RPBE predicts that diffusion of the pair of substitutional S and a vacancy on Al sites along the Σ5 (310)[001] symmetric tilt grain boundary in CsCl-type RhAl (remark: not checked against measurements) has an E_segr vs the same defect in bulk RhAl (<0 = bound) of -2.18 eV.